First-principles data

clean Si(111)-2×2 with adatoms, band of the umbrella of CH3 bonded to Si (one mode per cell) at the reacting site after the step SiH3CH3(g) → SiH2CH3* + H* (at an adatom and the nearest rest atom (bare Si and bare Si)), 1.5 nm² cell / rev-vdW-DF2 (remark: not checked against measurements; the product may have lower forms) / infrared intensity (per cell, field normal to the surface) 1.8 km/mol